compound	case	functional	remark	result
hydroxylated monoclinic HfO2(-111), with 2.3 terminal OH and 2.3 bridging OH per nm²	O atom (bonded to C and Si, and to Hf of the surface) of intact adsorbed SiMe3(OEt), coverage 0.76 per nm²	HSE06 ΔSCF on r²SCAN+rVV10 geometries	its lab check passed, but had no case like this	core-level O 1s binding energy (from the vacuum level of the adsorbate-free surface, calibrated to one measured line) 537.74 eV; core-level O 1s binding-energy shift (relative to the substrate's own line) 2.55 eV
(101) face of alpha-cristobalite SiO2 carrying 4.9 hydroxyls per square nanometre as single silanols	O atom (in C9H17N2O3Zr; bonded to 2 O) of the adsorbed product of the step O-Zr(C5H5)(NMe2)2* + O3 → O-Zr(C5H5)(NMe2)(NMeCH2-OOOH)* (earlier: ZrCp(NMe2)3 binds at O-H and loses NMe2 as HNMe2), surface concentration Γ = 0.61 nm⁻²	r²SCAN ΔSCF on r²SCAN+rVV10 geometries	its lab check passed, but had no case like this; the product may have lower forms; less sure, as electrons probably drifted into a level that the hole pulls down	core-level O 1s binding energy (from the vacuum level of the adsorbate-free surface, calibrated to one measured line) 540.40 eV; core-level O 1s binding-energy shift (relative to the substrate's own line) 2.43 eV; final-state (screening) part of the O 1s shift (relative to the substrate's own line) -0.68 eV